Computed values

We ran r2SCAN meta-GGA on Be2PN3 (Cmc21) (remark: signs depend on the cell's orientation) and found that its Pockels coefficient r33 is 0.81 pm/V, its Pockels coefficient r13 is 0.17 pm/V, its Pockels coefficient r51 is 0.16 pm/V, its Pockels coefficient r42 is 0.11 pm/V and its Pockels coefficient r23 is 0.11 pm/V.

When S2 Se3 (Cc) is calculated with r2SCAN and r2SCAN+rVV10 (remark: signs depend on the cell's orientation), the Pockels coefficient r33 is 0.97 pm/V, the Pockels coefficient r23 is -0.68 pm/V, the Pockels coefficient r42 is -0.54 pm/V and the Pockels coefficient r51 is -0.02 pm/V.

When Na2C2O4N8·3H2O (C2) is calculated with r2SCAN meta-GGA (remark: signs depend on the cell's orientation), the Pockels coefficient r41 is 2.04 pm/V, the Pockels coefficient r52 is 1.75 pm/V, the Pockels coefficient r61 is -1.57 pm/V, the Pockels coefficient r43 is -1.18 pm/V, the Pockels coefficient r22 is 1.13 pm/V and the Pockels coefficient r63 is 0.98 pm/V.

When Ag1 S2 Y1 (P3m1) is calculated with r2SCAN meta-GGA (remark: signs depend on the cell's orientation), the Pockels coefficient r22 is 3.93 pm/V, the Pockels coefficient r51 is -2.57 pm/V, the Pockels coefficient r13 is -0.92 pm/V and the Pockels coefficient r33 is 0.45 pm/V.

We ran r2SCAN and r2SCAN+rVV10 on Ag1 Ga1 Te4 Zn2 (I-42m) (remark: signs depend on the cell's orientation) and found that its Pockels coefficient r41 is 5.19 pm/V and its Pockels coefficient r63 is 5.09 pm/V.

We ran r2SCAN meta-GGA on Ag1 As1 S3 Zn1 (Cc) (remark: signs depend on the cell's orientation) and found that its Pockels coefficient r23 is 0.51 pm/V, its Pockels coefficient r53 is -0.50 pm/V, its Pockels coefficient r51 is -0.10 pm/V and its Pockels coefficient r13 is -0.07 pm/V.

We ran r2SCAN meta-GGA on O11 Sr6 Ta2 (P1) (remark: signs depend on the cell's orientation) and found that its Pockels coefficient r31 is 0.05 pm/V, its Pockels coefficient r11 is -0.04 pm/V, its Pockels coefficient r42 is -0.04 pm/V, its Pockels coefficient r53 is -0.03 pm/V, its Pockels coefficient r33 is -0.02 pm/V and its Pockels coefficient r63 is 0.01 pm/V.

We ran r2SCAN and r2SCAN+rVV10 on Zn3Al2Te6 (R3) (remark: signs depend on the cell's orientation) and found that its Pockels coefficient r33 is -3.88 pm/V, its Pockels coefficient r51 is 1.53 pm/V, its Pockels coefficient r13 is 1.44 pm/V, its Pockels coefficient r11 is 0.48 pm/V, its Pockels coefficient r41 is 0.15 pm/V and its Pockels coefficient r22 is -0.05 pm/V.